First-principles data

## GeLaNi in P4/nmm, (100) facet, 6.3-Å-thick slab
mBEEF results
vacuum work function: 2.77 eV

## FePd6Zn5 in C2/m, (100) surface, 6.5 Å film
DFT (PBEsol) results
vacuum work function: 4.80 eV

## Au2AgAl in P4/mmm, (110) surface, 8.7 Å film
AM05 results
vacuum work function: 4.43 eV

## CoSn4 in Ccce, (010) surface, 11.5 Å film
DFT-LDA results
vacuum work function: 4.28 eV

## ruthenium monosulfide in P4/nmm, two-dimensional (2D) nanosheet, 1 layer thick
r2SCAN+D3(BJ) results
vacuum work function: 4.79 eV

## Ag2HfTi in P4mm, (110) facet, 7.1-Å-thick slab
r2SCAN+SOC results
vacuum work function: 4.29 eV

## AgInLa4 in P4/mmm, (110) facet, 11.1-Å-thick slab
r2SCAN meta-GGA results
vacuum work function: 3.06 eV

## Rb2TcBr2I4 in C2/m, (110) surface, 12.3 Å film
r2SCAN meta-GGA results
vacuum work function: 5.41 eV

## AlAuC2V4 in P-6m2, (11-20) facet, 4.3-Å-thick slab
EV93 results
vacuum work function: 3.75 eV

## W5Ag2 in C2/m, (110) surface, 4.4 Å film
r2SCAN meta-GGA results
vacuum work function: 4.39 eV

## La4BBrCl4 in C2/m, (010) surface, 8.2 Å film
r2SCAN+SOC results
vacuum work function: 2.17 eV

## Se4SnY5 in I4/m, (100) facet, 13.7-Å-thick slab
HSE06 hybrid DFT results
vacuum work function: 2.74 eV

## Ba2SrZn, (110) slab, approximately 8 Å thick, with Ca on the outermost Ba sites
DFT (PBEsol) results
vacuum work function: 2.75 eV

## Br4Cl2Rb2Tc in I4/mmm, (101) facet, 11.7-Å-thick slab
DFT (PBEsol) results
vacuum work function: 5.11 eV

## Pb4S5Sn in C2/m, (010) facet, 6.2-Å-thick slab
r2SCAN meta-GGA results
vacuum work function: 3.80 eV

## Ba4CuPdZn2 in P-6m2, (11-20) facet, 8.9-Å-thick slab
DFT (PBEsol) results
vacuum work function: 2.64 eV